| compound | system | functional | remark | result |
|---|---|---|---|---|
| bare MgO(100) surface | Cl atom (bonded to B, and to Mg of the surface; one of 3 alike) of intact adsorbed BCl3, coverage 0.71 per nm² | r2SCAN+rVV10 | a bond of the surface opens | internuclear distance of the chlorine-boron bond 1.89 Å; chlorine–magnesium bond distance to the surface 2.71 Å; z − z(top heavy atom of the adsorbate-free surface) 2.7 Å |
| bare RuAl(110) surface | Cl atom (bonded to B, and to Ru of the surface; one of 2 alike) of intact adsorbed BCl3, coverage 1.00 per nm² | r2SCAN+rVV10 | at best metastable, as a reacted form is lower | internuclear distance of the chlorine-boron bond 1.75 Å; chlorine–ruthenium bond distance to the surface 2.55 Å; z − z(top heavy atom of the adsorbate-free surface) 2.6 Å |
| Mo(110), with half a layer of O in threefold hollows (2×1) | Cl atom (in BCl2; bonded to B) of reacted BCl3 (split into BCl2 (on Mo and O) and Cl (on Mo)), coverage 0.89 per nm² | r2SCAN+rVV10 | other products may be lower | internuclear distance of the chlorine-boron bond 1.73 Å; z − z(top heavy atom of the adsorbate-free surface) 3.2 Å |
| clean Cu(111) | Cl atom (bonded to B) of intact adsorbed BCl2, coverage 1.14 per nm² | r2SCAN+rVV10 | - | internuclear distance of the chlorine-boron bond 1.80 Å; z − z(top heavy atom of the adsorbate-free surface) 2.7 Å |